Formula & Space group & System & Theory & Remark & Surface energy [J/m^2] \\
\hline
ScNiZn & Cmcm & (130)-oriented surface, treated as non-magnetic & DFT-r2SCAN & - & 1.5 \\
CsRu(CN)3 & I-43m & (100) surface & r2SCAN+rVV10 & - & 0.7 \\
Mn3Ta2O8 & I4_1/a & (101)-oriented surface & r2SCAN+U & - & 1.2 \\
(As2)(S6)2(As4O6)2 & R-3m & (20-25)-oriented surface & r2SCAN+rVV10 & perhaps lowered by a distortion & 0.1 \\
BiAsO4 & I41/a & (112) surface & DFT-r2SCAN & - & 0.7 \\
Mg2In2SeS4 & P-3m1 & (0001) surface & r2SCAN+rVV10 & - & 0.1 \\
CrB2 & P6_3/mmc & (11-24)-oriented surface, treated as non-magnetic & DFT-r2SCAN & - & 3.0 \\
Mg2Ti3C2O3 & R-3m & (0001)-oriented surface & DFT-r2SCAN & - & 1.7 \\
ZnGe4Te5 & P3m1 & (01-13)-oriented surface & r2SCAN+rVV10 & - & 0.4 \\
Zn2SnSiN4 & I-4 & (112)-oriented surface & DFT-r2SCAN & may be polar & 2.4 \\
TmNb3O6 & P6322 & (0001) surface & DFT-r2SCAN & may be polar & 2.2 \\
Ca2BeSiF2 & P6_3/mmc & (0001)-oriented surface & DFT-r2SCAN & - & 0.5 \\
TcI3 & Pmmn & (010) surface & r2SCAN+rVV10 & - & 0.1 \\
CdIn2SiP4 & I-42m & (103)-oriented surface & DFT-r2SCAN & - & 0.9 \\
ErMgHg2 & Fm-3m & (111)-oriented surface & DFT (LDA) & - & 1.2 \\
alpha-NaVO3 & - & (110)-oriented surface, alt. termination & DFT-r2SCAN & - & 0.4 \\
ReOsGaAl2Si & C2 & (11-1)-oriented surface & DFT-r2SCAN & may be polar & 2.1 \\
ScTiB4 & Pmmm & (101)-oriented surface & DFT-r2SCAN & - & 3.1 \\
BaAlGe & P-6m2 & (11-22)-oriented surface & DFT-r2SCAN & - & 0.7 \\
ZrTe2Br5 & C2/m & (11-1)-oriented surface & r2SCAN+rVV10 & - & 0.1 \\
ZnGaSnAs3 & C222_1 & (011)-oriented surface & DFT-r2SCAN & - & 0.7 \\
Y2Mg2Zn15 & R-3m & (10-14) surface & DFT-r2SCAN & - & 1.1 \\
TiTaB2 & Pmmm & (111)-oriented surface & DFT-r2SCAN & - & 3.1 \\
(S4)(S6)(As4O6)2 & Cm & (112)-oriented surface & r2SCAN+rVV10 & - & 0.1 \\